DFT results

At the r²SCAN+rVV10 level, Nb at the Au position in purple plague (AuAl$_2$) (space group Fm-3m) (1 out of 8) (remark: doubtful: it includes the strain energy of another functional's geometry) shows a substitution energy of 3.35 eV. At the GGA-PBEsol level, Cd at the Pd position in tetragonal Zr$_2$PdAu$_3$ (space group P4mm) (1 out of 4) shows a substitution energy of 1.56 eV. According to HSE06 hybrid DFT, As at the S position (4-fold site) in orthorhombic YCuS$_2$ (space group Pnma) (1 out of 16) (remark: doubtful: it includes the strain energy of another functional's geometry) has a substitution energy of 3.28 eV. According to GGA-PBEsol, Sn at the Ga position in hexagonal MgPd$_2$Ga (space group P6$_3$/mmc) (1 out of 8) has a substitution energy of 0.24 eV. At the GGA-PBEsol level, Pt substituting for Pd (next to 5 Al and 7 Pd) in Pd5Al3 (space group Pbam) (1 in 20) shows a substitution energy of -0.12 eV. At the HSE06 hybrid DFT level, O at the C position (next to 3 Hf and 3 Zr) in triclinic Hf$_2$Zr$_2$C$_3$ (space group P-1) (1 out of 12) (remark: doubtful: it includes the strain energy of another functional's geometry) shows a substitution energy of -3.27 eV. According to HSE06 hybrid DFT, Ni substituting for Au in Y3Au2Al3 (space group P31m) (1 in 6) (remark: doubtful: it includes the strain energy of another functional's geometry) has a substitution energy of 0.70 eV. At the GGA-PBEsol level, Pt at the Pd position in rhombohedral Ba$_8$Pd$_3$Cu (space group R-3m) (1 out of 6) shows a substitution energy of -0.65 eV. At the r2SCAN meta-GGA level, Y substituting for Sc in Sc2MnS4 (space group I41/amd) (1 in 8) (remark: not the ground state) shows a substitution energy of -0.31 eV. At the WC level, W at the Mo position (site 2 of 2) in beta-MgMoO$_4$ (1 out of 4) (remark: doubtful: it includes the strain energy of another functional's geometry) shows a substitution energy of -0.67 eV. According to r2SCAN meta-GGA, Bi at the Mo position in trigonal MoN (space group P3m1) (1 out of 18) has a substitution energy of 4.96 eV. At the r2SCAN meta-GGA level, P at the Se position in cubic Ni$_3$Bi$_2$Se$_2$ (space group I2$_1$3) (1 out of 8) shows a substitution energy of 0.38 eV. At the r2SCAN meta-GGA level, Sb at the Se position in rhombohedral TiSn$_3$S$_6$Se$_2$ (space group R-3m) (1 out of 4) shows a substitution energy of 1.56 eV. At the r²SCAN+D3(BJ)-ATM level, Si at the Ga position in rhombohedral Sc$_2$Cu$_3$Ga (space group R-3m) (1 out of 4) shows a substitution energy of -0.39 eV. According to r2SCAN meta-GGA, Ag at the Zn position in hexagonal Ti$_2$TaZn$_6$ (space group P6/mmm) (1 out of 18) has a substitution energy of 0.90 eV. At the MACE-MPA-0 (machine-learned potential) level, Hf at the Nb position in cubic NbRhCu$_4$ (space group F-43m) (1 out of 4) shows a substitution energy of -1.21 eV. According to r2SCAN meta-GGA, Bi at the Ta position (next to 4 N and 2 O) in γ-TaNO (1 out of 16) has a substitution energy of 7.68 eV. At the PET-OMAD-S (machine-learned potential) level, Ca at the Mg position in orthorhombic MgSnPAs (space group I2$_1$2$_1$2$_1$) (1 out of 10) shows a substitution energy of -0.43 eV. According to HSE06 hybrid DFT, Se at the Te position in orthorhombic Rb$_2$Cu$_2$TiTe$_4$ (space group C222) (1 out of 16) has a substitution energy of -0.52 eV. According to PET-MAD-S 1.6 (machine-learned potential), Te at the S position in trigonal Pd$_2$AgS$_3$ (space group P-3m1) (1 out of 18) has a substitution energy of 0.30 eV. At the HSE06 hybrid DFT level, Ba at the Sr position (site 2 of 4) in triclinic ordered Sr$_{0.7}$Ca$_{0.3}$ (space group P-1) (1 out of 21) shows a substitution energy of 0.03 eV. According to r2SCAN meta-GGA, Bi at the Mg position in tetragonal MgIn$_2$SnAs$_4$ (space group I-42m) (1 out of 5) has a substitution energy of 3.09 eV. According to PET-MAD-S 1.6 (machine-learned potential), Cd at the Li position in rhombohedral Li$_2$BaMg$_2$Si$_2$ (space group R-3m) (1 out of 14) has a substitution energy of 0.38 eV. According to SevenNet-0 (machine-learned potential), Li at the Ga position (site 4 of 4) in triclinic ordered Ga$_{0.7}$Al$_{0.3}$ (space group P-1) (1 out of 28) (remark: doubtful: the cells may differ in a second way, such as a distortion that only some of them made, so their differences needn't come from the stated change) has a substitution energy of -0.66 eV.